First-principles data

r2SCAN+rVV10 gives triclinic C13H15AlN2 (P-1, triclinic) an enthalpy of formation of -0.08 eV atom⁻¹.